Calculations on a (10-10) film of GaAs (gallium monoarsenide) (~10 Å thick, outermost As replaced by Sb) with r²SCAN yield an ionization energy of 4.3 eV.

With HSE06+D3(BJ), we obtain for a (1 0 0)-oriented surface of AgP₂ (silver diphosphide) (space group P2₁/c) (d_slab = 11.3 Å) an ionization energy of 4.4 eV.